According to r2SCAN+D3(BJ)-ATM, the (110) surface plane of ZnLiNaSe₂ (C2/m, monoclinic) (7.6 Å thick layer) has an ionization potential (IP) of 5.50 eV. At the r2SCAN level, Ga₃Al₅P₄As₄ (P1, triclinic) shows a DOS within ~0.4 eV of E_F of 0.262 states/eV per atom. According to LDA, a neutral N interstitial in TiMoAl6 (P4/mmm) (32-atom cell) has a DOS within ~0.4 eV of E_F of 0.391 states/eV per atom. According to PBEsol, the (010) surface plane of GaInS₂ (P2₁/m, monoclinic) (9.2 Å thick layer) has a theoretical E_gap of 1.19 eV. According to r2SCAN+rVV10, the (100) surface of TiPtNiZn (I-4m2) (5.7 Å film) has a DOS within ~0.2 eV of E_F of 0.820 states/eV per atom. At the r2SCAN level, Al₂Pd₅La (I4/mmm, tetragonal) shows a theoretical E_gap of 0.00 eV. At the PBEsol level, Sc2MnPd9 (P4/mmm) shows a DOS within ~0.4 eV of E_F of 0.765 states/eV per atom, a spin polarization P close to the Fermi level of 6.19 % and a largest single-site spin moment (m_max) of 3.871 μB. At the PBEsol level, barium replacing strontium (14-fold site) in Al₆Sr₅ (P6̄m2, hexagonal) (1 of 20 replaced) shows a DOS within ~0.4 eV of E_F of 0.605 states/eV per atom.